compound & case & functional & remark & result \\
\hline
*SiHN(C(CH₃)(NCH₃))(CH₃) → *Me-amd + *SiH over Ir(111) & Me-amd: N,N'-dimethylacetamidinate & RPBE//rev-vdW-DF2 & not checked against measurements & reaction energy E_rxn, non-interacting separate adsorbates -0.41 eV \\
*SiH₂Cl → *SiH₂ + *Cl over Mo(110) & - & RPBE//rev-vdW-DF2 & not checked against measurements & reaction energy E_rxn, non-interacting separate adsorbates -0.71 eV \\
*CH₂N → *CH₂ + *N over Ru(101̄5) & - & RPBE//rev-vdW-DF2 & not checked against measurements & reaction energy E_rxn, non-interacting separate adsorbates -0.48 eV \\
the reaction SiBrCl3* → SiBrCl2* + Cl* on Si-terminated NbSi2(10-12) & - & rev-vdW-DF2 & not checked against measurements & reaction energy E_rxn, non-interacting separate adsorbates -1.32 eV \\
*W(C₂H₅)F₃ → *W(C₂H₅)F₂ + *F over W(110) & - & rev-vdW-DF2 & this method puts whole depositions too far uphill & reaction energy E_rxn, non-interacting separate adsorbates -0.16 eV \\
the reaction CpH* → (Cp)* + H* on Al/Co-terminated CoAl(110) & - & optB88-vdW//rev-vdW-DF2 & not checked against measurements & reaction energy E_rxn, non-interacting separate adsorbates -0.06 eV \\
breakdown of Al(CH₃)Cl already adsorbed on cobalt (0001) into AlCl* and CH₃* & - & optB88-vdW//rev-vdW-DF2 & this method puts whole depositions too far uphill & reaction energy E_rxn, non-interacting separate adsorbates -0.07 eV \\
(0001) surface of β-Si₃N₄ with 6.0 OH and 6.0 NH groups per square nanometre & reaction O-H* + HfCpCl3 → O-HfCl3* + CpH (HfCpCl3 = trichloro(cyclopentadienyl)hafnium), lateral cell area: 1.50 nm² & rev-vdW-DF2//r²SCAN+rVV10 & not checked against measurements; the slab has a lower form & ΔE, separated reactants → adsorbed products -0.39 eV; reaction energy between isolated reactants and isolated products 0.08 eV; reaction energy for desorption of the gaseous product 0.46 eV \\
reaction Rh(C2H4)(Cp)* → Rh(C2H4)* + (Cp)* on Rh(211) & - & optB88-vdW//rev-vdW-DF2 & this method puts whole depositions too far uphill & reaction energy E_rxn, non-interacting separate adsorbates -0.61 eV \\
a-HfO₂ with an OH site density of 6.7 sites/nm² & reaction O-H* + Hf(MeCp)2Me(OMe) → O-Hf(MeCp)2Me* + MeOH (Hf(MeCp)2Me(OMe) = methoxo(methyl)bis(methylcyclopentadienyl)hafnium) at a full inhibitor layer of acetic acid (bound by AcOH + OH* → C2H3O2* + H2O; 6.7 per nm²), less one molecule per cell,, lateral cell area: 1.19 nm² & rev-vdW-DF2//r²SCAN+rVV10 & not checked against measurements; a surface atom is drawn up, over an unknown barrier; one patch of a glass that a learned potential made & ΔE, separated reactants → adsorbed products 0.45 eV \\
model SiOCH: methylated a-SiO₂, 2.8 Si-CH₃ nm⁻², 1.4 OH nm⁻² & reaction OH* + triazole → C2H2N3* + H2O (triazole = 1,2,4-triazole), lateral cell area: 1.45 nm² & HSE06-D3(BJ)//r²SCAN+rVV10 & not checked against measurements; one patch of a glass that a learned potential made; the slab may have a lower form & ΔE, separated reactants → adsorbed products 0.21 eV; reaction energy between isolated reactants and isolated products 0.36 eV; reaction energy for desorption of the gaseous product 0.15 eV \\
a-Al₂O₃ with an OH site density of 7.2 sites/nm² & reaction [CH3S]* + Mo(CO)6 → [CH3S]Mo(CO)5* + CO at a full inhibitor layer of methanethiol (bound by MeSH + OH* → CH3S* + H2O; 4.5 per nm²), less one molecule per cell,, lateral cell area: 1.11 nm² & rev-vdW-DF2//r²SCAN+rVV10 & not checked against measurements; one patch of a glass that a learned potential made; the slab has a lower form & ΔE, separated reactants → adsorbed products -0.07 eV; reaction energy between isolated reactants and isolated products 0.07 eV \\
Si0.5Ge0.5(100)-(2×1), with one H on each dimer atom & reaction Ge-H* + SiH2Cl2 → Ge-Cl* + SiH3Cl, 1.22 nm² cell & rev-vdW-DF2//r²SCAN+rVV10 & not checked against measurements; one random arrangement of the alloy & ΔE, separated reactants → adsorbed products -0.14 eV; reaction energy between isolated reactants and isolated products 0.10 eV; reaction energy for desorption of the gaseous product 0.24 eV \\